Simulation summary

r2SCAN gives dilute-limit Ga incorporation in P-Ti3AlC (remark: it replaces Al) a ΔH_sol at saturation of 0.27 eV, a solute relaxation volume of -1.1 Å³ per solute atom and a vacancy–solute binding energy at the most strongly binding neighbor site of 0.12 eV. r2SCAN gives the (001) surface plane of TiPt5Ga in P4/mmm (Ga termination above 2 Pt and, on the other side, 2 Pt termination above TiPt) an average surface formation energy of 1.75 J m-2 and an average tensile surface stress (τ_11 + τ_22)/2 of 0.6 N/m. r2SCAN+U gives the (100) surface of Th2S3-type Ti2O3 in Pnma (ending in O over Ti) a magnetic moment within the atomic spheres of the uppermost Ti atoms of 0.02 μ_B. r2SCAN+rVV10 with HSE06 band edges gives a vacancy on the Bi sublattice (VBi) in BaMgBiF in P4/nmm an emission linewidth at 300 K for hole capture by the 0 charge state of 0.28 eV. r2SCAN+rVV10 gives the random-alloy phase of CuxAg1−xGaTe2 (x = 0.9) in I-42d an energy of mixing of 2.6 meV/atom, a symmetric Margules parameter W of 0.114 eV per shared site, a D_calc of 5.99 g/cm^3 and a relative excess volume V^E/V_Vegard of 0.0 %. r2SCAN predicts that the (110) surface plane of BaGa2B2O7 in Cmcm (O termination above GaO2, from the bulk band edges) has an ionization potential (IP) of 6.87 eV. r2SCAN gives the random-alloy phase of IrxRh1−xSi (x = 0.5) in Pnma a volume of 13.9 Å³/atom. r2SCAN with HSE06 band edges predicts that a P antisite on the Al site (PAl) in zinc-blende AlP in F-43m has a (2+/1+) CTL above the VBM of 1.19 eV, a (2+/1+) CTL below the CBM of 1.11 eV, a (1+/0) CTL above the VBM of 1.65 eV, a (1+/0) CTL below the CBM of 0.64 eV, a (0/1-) CTL above the VBM of 2.28 eV and a (0/1-) CTL below the CBM of 0.01 eV.